Simulation summary

## Cs2TaVO6 (No. 4)
HSE06 results
calculated least direct gap: 5.02 eV